First-principles data

| formula | system | functional | remark | vacuum level (VL) offset of the +P face with respect to the −P face [eV] |
|---|---|---|---|---|
| a free-standing (011) film of 8 cation layers cut from polar orthorhombic (Pca21) HfO2 | polar axis c, with 1 HF taken up on each face per 37 Å² cell | r2SCAN+rVV10 | not checked against measurements; it may have no barrier to the lower form; sensitive to the arrangement of H; only metastable | -2.26 |